Simulation summary

crystal & case & functional & remark & result \\
\hline
disordered RuO2 layer on Ru(0001), with 3.8 OH per nm² (a model of ruthenium's native oxide) & reaction [C4H11O3P]* + Ru(tmm)(CO)3 → [C4H11O3P]Ru(tmm)(CO)2* + CO (Ru(tmm)(CO)3 = tricarbonyl(trimethylenemethane)ruthenium) at a full inhibitor layer of butylphosphonic acid (bound by BuPO3H2 + OH* → PC4H10O3* + H2O; 3.8 per nm²), less one molecule per cell,, 1.57 nm² cell, gas at 10 Pa & transition-state theory on optB88-vdW//r2SCAN+rVV10 & not checked against measurements; an unconfirmed saddle; its electronic state is in doubt; one patch of a glass that a learned potential made; the reference layer relaxed to a lower form; the separated products may be too high; with estimated vibrations & log10 of the net rate per site in s⁻¹, ignoring competing reactions (150 °C) -13.1; log10 of the net rate per site in s⁻¹, ignoring competing reactions (250 °C) -10.8; log10 of the net rate per site in s⁻¹, ignoring competing reactions (350 °C) -9.2 \\
bare TiN(100) & reaction [C2H5S2]* + Ru(tmm)(CO)3 → [C2H5S2]Ru(tmm)(CO)2* + CO (Ru(tmm)(CO)3 = tricarbonyl(trimethylenemethane)ruthenium) at a full inhibitor layer of 1,2-ethanedithiol (bound by ethanedithiol → C2H5S2* + ½ H2; 3.4 per nm²), 1.78 nm² cell, gas at 10 Pa & transition-state theory on rev-vdW-DF2//r2SCAN+rVV10 & not checked against measurements; an unconfirmed saddle; its electronic state is in doubt; the reference layer relaxed to a lower form; with estimated vibrations & log10 of the net rate per site in s⁻¹, ignoring competing reactions (150 °C) -17.1; log10 of the net rate per site in s⁻¹, ignoring competing reactions (250 °C) -14.3; log10 of the net rate per site in s⁻¹, ignoring competing reactions (350 °C) -12.3 \\
a-SiO$_2$ slab with 4.1 surface OH per nm² & reaction O-H* + AlH3(NMe3) → O-AlH2(NMe3)* + H2 (AlH3(NMe3) = trihydrido(trimethylamine)aluminium) at a full inhibitor layer of (dimethylamino)trimethylsilane (bound by SiMe3(NMe2) + H* → SiC3H9* + C2H7N; 2.8 per nm²), 1.45 nm² supercell, gas pressure 10 Pa & transition-state theory on r2SCAN+rVV10 & not checked against measurements; one patch of a glass that a learned potential made; the slab has a lower form; with estimated vibrations & log10 of the net rate per site in s⁻¹, ignoring competing reactions (150 °C) -9.6; log10 of the net rate per site in s⁻¹, ignoring competing reactions (250 °C) -8.0; log10 of the net rate per site in s⁻¹, ignoring competing reactions (350 °C) -6.8 \\
a-Ta$_2$O$_5$ slab with 4.7 surface OH per nm² & reaction MoCl5 → MoCl4* + Cl* at a full inhibitor layer of aniline (bound by aniline + OH* → C6H6N* + H2O; 3.9 per nm²), less one molecule per cell,, 1.27 nm² supercell, gas pressure 10 Pa & transition-state theory on r2SCAN+rVV10 & not checked against measurements; a product has no bond to the surface, and might desorb; an unconfirmed saddle; one patch of a glass that a learned potential made; the adsorbed precursor is ionized, so this holds only at about one per cell; the product can fall back, so it assumes a further step that takes 1 s; the slab has a lower form; with estimated vibrations & log10 of the net rate per site in s⁻¹, ignoring competing reactions (550 °C) -9.0 \\